Q: What does PBE give for anti-CdI2-type Ti₂O ((0001) biaxial strain, ε = -1.5%)?
A: The D(E) averaged from about 0.2 eV below to about 0.2 eV above EF is 0.368 states/eV per atom, the elastic strain energy is 6.187 meV atom⁻¹ and the avg. in-plane stress (+ = tension) is -5.322 GPa.